Computed values

Compound	System	Theory	Distance between the H and N atoms that become bonded in the reaction [Å]	Mayer bond order of the H–N bond formed in the reaction
the reactant complex of the gas-phase protolysis Nb(N(CH3)2)5 + N2H4 → Nb(N(CH3)2)4(NH2NH) + HN(CH3)2	singlet	ωB97X-D3(BJ)	2.39	0.00